Calculated properties

- orthorhombic CoNiSi<sub>2</sub> (Pmm2, no. 25), Zn at the Ni position, x_Zn = 12.5%: DFT-PBE density of states N(E) averaged over approximately E<sub>F</sub> ± 0.4 eV 0.375 states/eV per atom, spin polarization near the Fermi level -13.56 %, total spin moment m<sub>s</sub> of the cell 1.024 μ_B, maximum spin magnetic moment on a single atom 0.145 μ_B
- bcc elemental barium: optB88-vdW density of states N(E) averaged over approximately E<sub>F</sub> ± 0.4 eV 1.037 states/eV per atom
- tetragonal BaPtSi<sub>3</sub> (I4mm, no. 107), Rb at the Ba position, 1 out of 5: DFT (LDA) density of states N(E) averaged over approximately E<sub>F</sub> ± 0.4 eV 0.334 states/eV per atom
- TiWMoC2 (R3m): DFT-PBEsol density of states N(E) averaged over approximately E<sub>F</sub> ± 0.4 eV 0.574 states/eV per atom
- fluorite-type Al<sub>2</sub>Cu: PBEsol+SOC density of states N(E) averaged over approximately E<sub>F</sub> ± 0.4 eV 0.273 states/eV per atom
- rhombohedral Zr<sub>2</sub>Ti<sub>2</sub>CN<sub>3</sub> (R-3m, no. 166): DFT-PBEsol density of states N(E) averaged over approximately E<sub>F</sub> ± 0.4 eV 0.324 states/eV per atom
- tetragonal Zr<sub>2</sub>CN (P4/nmm, no. 129), neutral antisite C on the N sublattice, supercell of 32 atoms: DFT-PBEsol density of states N(E) averaged over approximately E<sub>F</sub> ± 0.4 eV 0.203 states/eV per atom
- rhombohedral Ge<sub>4</sub>Si<sub>3</sub>C (R3m, no. 160): DFT-PBEsol density of states N(E) averaged over approximately E<sub>F</sub> ± 0.4 eV 0.087 states/eV per atom
- orthorhombic VTiSi<sub>2</sub> (Cmmm, no. 65): DFT-PBEsol density of states N(E) averaged over approximately E<sub>F</sub> ± 0.4 eV 0.713 states/eV per atom
- Hf (Cmcm), Zr substituting for Hf, under +0.75% of biaxial strain in the (10-10) plane, 12.5% Zr: AM05 density of states N(E) averaged over approximately E<sub>F</sub> ± 0.4 eV 0.916 states/eV per atom
- hexagonal Zr<sub>5</sub>AgSb<sub>3</sub> (P6<sub>3</sub>/mcm, no. 193): MS2 density of states N(E) averaged over approximately E<sub>F</sub> ± 0.4 eV 0.627 states/eV per atom
- tetragonal MgZnSe<sub>2</sub> (P4/mmm, no. 123), Te at the Se position (next to 4 Mg and 2 Zn), 1 out of 16: r2SCAN+SOC density of states N(E) averaged over approximately E<sub>F</sub> ± 0.4 eV 0.082 states/eV per atom
- trigonal TaMo<sub>3</sub>S<sub>4</sub>Se<sub>4</sub> (P3m1, no. 156), As at the Se position (site 2 of 4), x_As = 8.33%: GFN1-xTB (tight binding) (remark: doubtful: it relaxed to a cell whose proportions differ from the given one's by over 8%) density of states N(E) averaged over approximately E<sub>F</sub> ± 0.4 eV 0.380 states/eV per atom
- cubic Ta<sub>6</sub>GeSi (Pm-3, no. 200), Al at the Si position, 1 out of 4: DFT (r2SCAN) density of states N(E) averaged over approximately E<sub>F</sub> ± 0.4 eV 0.895 states/eV per atom
- CSi3 (P-4m2), Co substituting for Si (next to 2 C), 1 in 24: DFT-PBE density of states N(E) averaged over approximately E<sub>F</sub> ± 0.4 eV 0.234 states/eV per atom
- bcc Fe (Im-3m), Co substituting for Fe, 1 in 32: DFT-PBEsol density of states N(E) averaged over approximately E<sub>F</sub> ± 0.4 eV 0.918 states/eV per atom, spin polarization near the Fermi level 32.03 %, total spin moment m<sub>s</sub> of the cell 68.1 μ_B, maximum spin magnetic moment on a single atom 2.232 μ_B
- Mg3Cd (P63/mmc), neutral C interstitial, 24-atom cell: PBEsol+D3(BJ) (remark: doubtful) density of states N(E) averaged over approximately E<sub>F</sub> ± 0.4 eV 0.391 states/eV per atom
- orthorhombic TiMoP (Pmn2<sub>1</sub>, no. 31), W at the Mo position (7-fold site), x_W = 25%: AM05 density of states N(E) averaged over approximately E<sub>F</sub> ± 0.4 eV 0.557 states/eV per atom
- orthorhombic CuAl<sub>4</sub> (Immm, no. 71), neutral Cu vacancy, supercell of 35 atoms: DFT-PBEsol density of states N(E) averaged over approximately E<sub>F</sub> ± 0.4 eV 0.410 states/eV per atom
- trigonal CrAsBr (P3m1, no. 156): rev-vdW-DF2 density of states N(E) averaged over approximately E<sub>F</sub> ± 0.4 eV 0.441 states/eV per atom, spin polarization near the Fermi level 69.33 %, maximum spin magnetic moment on a single atom 2.451 μ_B
- monoclinic Si<sub>5</sub>C<sub>7</sub> (Cm, no. 8): DFT-PBEsol density of states N(E) averaged over approximately E<sub>F</sub> ± 0.4 eV 0.096 states/eV per atom
- rhombohedral RuCuAl<sub>4</sub> (R-3m, no. 166), neutral Al vacancy (4-fold site), supercell of 24 atoms: DFT-PBEsol density of states N(E) averaged over approximately E<sub>F</sub> ± 0.4 eV 0.448 states/eV per atom
- orthorhombic Lu<sub>2</sub>AlGaB<sub>8</sub> (Amm2, no. 38), neutral antisite Ga on the B sublattice (site 2 of 5), supercell of 24 atoms: r2SCAN+SOC density of states N(E) averaged over approximately E<sub>F</sub> ± 0.4 eV 0.131 states/eV per atom
- rhombohedral Co<sub>4</sub>NiSi<sub>10</sub> (R-3m, no. 166): DFT (LDA) density of states N(E) averaged over approximately E<sub>F</sub> ± 0.4 eV 0.272 states/eV per atom